First-principles data

PET-OMat-S (machine-learned potential) run on NiInSn [Ima2] (remark: doubtful: the cell and its end members may not have kept one structure) finished: mixing energy relative to NiIn2 and NiSn2 in the I4/mcm structure = -8.574 meV per atom